DFT results

Task: estimate the PBEsol on HSE06 geometries result for a C vacancy (charge -2; 3.8 Å into the 4H-SiC from the interface; nearest its centre are Si at 1.2 Å, Si at 1.8 Å and Si at 1.9 Å) in a stack of 4H-SiC(11-20) with an overlayer of SiO2 (remark: atoms' shifts narrowly missed their lab check; one small model of the interface).
Answer: defect-induced initial-state C 1s binding-energy shift for one atom 3.0 Å from the defect center (2nd highest value among 4 site types at that distance) -0.65 eV, defect-induced initial-state C 1s binding-energy shift for one atom 3.0 Å from the defect center (highest value among 4 site types at that distance) -0.58 eV, initial-state contribution to the defect-induced C 1s binding-energy shift ΔEB of an individual atom 3.1 Å from the defect center (algebraically lower of 2 distinct shifts at that distance) -0.99 eV, defect-induced chemical shift of the carbon 1s binding energy (initial state, one atom, higher-valued of 2 environments at 3.1 Å from the defect centre) -0.73 eV, initial-state contribution to the defect-induced C 1s binding-energy shift ΔEB of an individual atom 3.2 Å from the defect center (algebraically lower of 2 distinct shifts at that distance) -1.12 eV and defect-induced C 1s core-level binding energy shift (initial-state approximation, mean of 3 atoms at 3.2 Å from the defect centre, higher-valued of 2 groups there) -1.02 eV